Calculated properties

When the screw-oriented perfect dislocation in InP (#216) (Burgers vector 1/2⟨110⟩, line along ⟨110⟩, core structure: shuffle set, in the middle of a six-membered ring, dipole array with cores 20 Å apart) is calculated with r²SCAN (remark: not checked against measurements), the shortest In-P bond (at the core) is 2.50 Å and the longest In-P bond (at the core) is 2.76 Å.